DFT results

LuPt5P (P4/mmm) by MVS → near-Fermi-level density of states (DOS, window half-width ≈ 0.4 eV) 0.220 states/eV per atom
Ag2CuAl9 (P-3) by DFT (PBEsol) → near-Fermi-level density of states (DOS, window half-width ≈ 0.4 eV) 0.366 states/eV per atom
HfZr2O (C2) by BLYP → near-Fermi-level density of states (DOS, window half-width ≈ 0.4 eV) 0.681 states/eV per atom
CuZnBi (F-43m), Te substituting for Bi, 6.25% Te by DFT (PBEsol) (remark: doubtful) → near-Fermi-level density of states (DOS, window half-width ≈ 0.4 eV) 0.328 states/eV per atom
Sn5SiGe6 (P1), Ga substituting for Sn (next to 3 Ge and 1 Sn), 1 in 10 by DFT (r2SCAN) → near-Fermi-level density of states (DOS, window half-width ≈ 0.4 eV) 0.148 states/eV per atom
MgRh2NiC (P4/mmm) by hybrid DFT (HSE06) (remark: doubtful: the average over energy may be far from the value at the Fermi level itself, and can even change the other way) → near-Fermi-level density of states (DOS, window half-width ≈ 0.4 eV) 0.151 states/eV per atom
Ni6AlTe2 (Cm), neutral tellurium interstitial, supercell of 36 atoms by DFT (r2SCAN) → near-Fermi-level density of states (DOS, window half-width ≈ 0.4 eV) 0.647 states/eV per atom
MgAg2Ga5 (Pbam), neutral silver vacancy, supercell of 32 atoms by mBEEF → near-Fermi-level density of states (DOS, window half-width ≈ 0.4 eV) 0.315 states/eV per atom
LaAg2O4 (I41/a) by r²SCAN+D3(BJ) → near-Fermi-level density of states (DOS, window half-width ≈ 0.4 eV) 0.458 states/eV per atom
TaMo15 (Pm-3m), tungsten-for-molybdenum substitution (site 2 of 4), 1-in-30 replacement by DFT (PBEsol) → near-Fermi-level density of states (DOS, window half-width ≈ 0.4 eV) 0.600 states/eV per atom
Hf3RhCo2 (P4/mmm) by DFT (PBEsol) → near-Fermi-level density of states (DOS, window half-width ≈ 0.4 eV) 0.949 states/eV per atom, degree of spin polarisation around E_F -4.90 %
NbW3Se5Te3 (P3m1), neutral lithium in an interstitial position, supercell of 36 atoms by DFT (r2SCAN) → near-Fermi-level density of states (DOS, window half-width ≈ 0.4 eV) 0.307 states/eV per atom
TaW2MoS8 (Cm), selenium-for-sulfur substitution (site 1 of 8), 1-in-32 replacement by DFT (r2SCAN) → near-Fermi-level density of states (DOS, window half-width ≈ 0.4 eV) 0.234 states/eV per atom
LaAuSi (P63mc), neutral Au-on-Si antisite, 24-atom cell by DFT (PBEsol) → near-Fermi-level density of states (DOS, window half-width ≈ 0.4 eV) 0.590 states/eV per atom
In4BiTe3 (I4/mmm), neutral indium vacancy (next to 1 Bi and 5 Te), supercell of 32 atoms by DFT (PBEsol) → near-Fermi-level density of states (DOS, window half-width ≈ 0.4 eV) 0.346 states/eV per atom
Y2Rh3GaGe4 (P-4m2) by HISS → near-Fermi-level density of states (DOS, window half-width ≈ 0.4 eV) 0.331 states/eV per atom
Au3Cu13 (Amm2) by DFT (LDA) → near-Fermi-level density of states (DOS, window half-width ≈ 0.4 eV) 0.293 states/eV per atom
ScNbGe (I4/mmm), neutral scandium vacancy, supercell of 30 atoms by hybrid DFT (HSE06) → near-Fermi-level density of states (DOS, window half-width ≈ 0.4 eV) 0.629 states/eV per atom
Ti2Nb4N3 (Cm), hafnium-for-niobium substitution (site 3 of 3), 1-in-12 replacement by DFT (r2SCAN) → near-Fermi-level density of states (DOS, window half-width ≈ 0.4 eV) 0.409 states/eV per atom
AgCuIn4 (Fmmm), neutral Ag interstitial, 24-atom cell by hybrid DFT (HSE06) (remark: doubtful) → near-Fermi-level density of states (DOS, window half-width ≈ 0.4 eV) 0.255 states/eV per atom
ScZr9In2 (P4/mmm), lead-for-indium substitution, 1-in-4 replacement by r²SCAN+rVV10 → near-Fermi-level density of states (DOS, window half-width ≈ 0.4 eV) 1.069 states/eV per atom
PtCu6Zn (P4/mmm), neutral copper vacancy (site 2 of 2), supercell of 32 atoms by HISS → near-Fermi-level density of states (DOS, window half-width ≈ 0.4 eV) 0.210 states/eV per atom
LaPtSn2 (P21/m), Bi substituting for Sn (site 1 of 3), 1 in 16 by DFT (PBEsol) → near-Fermi-level density of states (DOS, window half-width ≈ 0.4 eV) 0.365 states/eV per atom
PtTe5 (Cmmm), antimony-for-platinum substitution, 1-in-6 replacement by DFT (r2SCAN) (remark: doubtful) → near-Fermi-level density of states (DOS, window half-width ≈ 0.4 eV) 0.286 states/eV per atom